First-principles data

β-Mg₂O₇V₂, under biaxial strain of +3% in the (001) plane, other dimensions fixed by r2SCAN+D3(BJ) → harmonic average of the effective mass of holes over crystal directions 3.465 m_0
triclinic C₈H₇BrO₂ (P-1), under 4 GPa pressure by LDA (remark: doubtful) → harmonic average of the effective mass of holes over crystal directions 2.088 m_0
C7H5Br2NO2 (P-1), -3% uniaxial strain along [001] by r2SCAN+D3(BJ) → harmonic average of the effective mass of holes over crystal directions 2.909 m_0
Rb4F3Br (Pmmm), on the lattice of Cs4F3Br by PBEsol (remark: doubtful) → harmonic average of the effective mass of holes over crystal directions 1.916 m_0
AgYPo2 (R-3m) by TM → harmonic average of the effective mass of holes over crystal directions 0.173 m_0
monoclinic Cd₆S₂SeTe₃ (Cm), -2% (001) biaxial strain by AM05 → harmonic average of the effective mass of holes over crystal directions 0.159 m_0, energy difference ΔE with respect to the unstrained lattice 4.245 meV atom⁻¹, mean in-plane normal stress in the tension-positive convention -1.116 GPa
monoclinic C₂H₁₂Ga₂N₂ (P2₁/c), under 1 GPa pressure by rVV10 (remark: doubtful) → harmonic average of the effective mass of holes over crystal directions 1.919 m_0
monoclinic CH₇P₇O₄ (Pc) by r2SCAN+D3(BJ) (remark: doubtful) → harmonic average of the effective mass of holes over crystal directions 1.481 m_0
rhombohedral Al₈As₃Sb₅ (R3m), under 4 GPa pressure by r2SCAN → harmonic average of the effective mass of holes over crystal directions 0.304 m_0
Ca6HfS8 (Fm-3m), +3% uniaxial strain along [111] by WC → harmonic average of the effective mass of holes over crystal directions 0.623 m_0
monoclinic Br₂Cl₂I₂Rb₂Te (C2/m), -1.5% [010] uniaxial strain by r2SCAN → harmonic average of the effective mass of holes over crystal directions 1.126 m_0, energy difference ΔE with respect to the unstrained lattice 0.336 meV atom⁻¹, uniaxial stress (+ tensile, − compressive) -0.169 GPa
monoclinic As₄BGaRb₆ (C2), cell parameters taken from Cs₆GaBAs₄ by r2SCAN+D3(BJ) → harmonic average of the effective mass of holes over crystal directions 1.949 m_0
orthorhombic SSn (Pnma) by LAK → harmonic average of the effective mass of holes over crystal directions 0.602 m_0 [experimental value: hole mass = 0.95 m_e (orthorhombic, density-of-states)]
orthorhombic AlIn₅P₅Sb (Pmm2), -2% [100] uniaxial strain by r2SCAN → harmonic average of the effective mass of holes over crystal directions 0.343 m_0, energy difference ΔE with respect to the unstrained lattice 3.177 meV atom⁻¹, uniaxial stress (+ tensile, − compressive) -1.941 GPa
triclinic C₆H₆N₂O₂Te (P-1), -1% (001) biaxial strain by r2SCAN+D3(BJ) → harmonic average of the effective mass of holes over crystal directions 2.113 m_0
monoclinic F₈LuSrY (C2/m) by PBEsol (remark: doubtful) → harmonic average of the effective mass of holes over crystal directions 6.082 m_0
monoclinic AuO₆Sb₃ (P2/m) by WC (remark: doubtful) → harmonic average of the effective mass of holes over crystal directions 2.509 m_0
tetragonal O₅Sc₂Sr₂ (P4/mmm) by r2SCAN (remark: doubtful) → harmonic average of the effective mass of holes over crystal directions 1.175 m_0
triclinic Cu₂HgS₂SeSiTe (P1), -1.5% (001) biaxial strain by HSE06 (remark: doubtful) → harmonic average of the effective mass of holes over crystal directions 0.633 m_0
cubic Ne (Im-3m), +2% (001) biaxial strain by rVV10 (remark: doubtful: two programs disagree under rVV10) → harmonic average of the effective mass of holes over crystal directions 4.855 m_0
C4O2Se4 (P21/c) by PBEsol+D3(BJ) → harmonic average of the effective mass of holes over crystal directions 4.211 m_0
monoclinic P₈SiSn₃Zn₄ (C2), under biaxial strain of +2.4% in the (001) plane, other dimensions fixed by PBEsol → harmonic average of the effective mass of holes over crystal directions 0.159 m_0, energy difference ΔE with respect to the unstrained lattice 13.22 meV atom⁻¹, mean in-plane normal stress in the tension-positive convention 4.025 GPa
Cs4CdZnGe2 (C2/m), -3% biaxial strain in the (001) plane by PBEsol → harmonic average of the effective mass of holes over crystal directions 0.364 m_0, energy difference ΔE with respect to the unstrained lattice 6.119 meV atom⁻¹, mean in-plane normal stress in the tension-positive convention -0.883 GPa
trigonal Be₄Se₅TeZn₂ (P3m1) by LDA → harmonic average of the effective mass of holes over crystal directions 0.365 m_0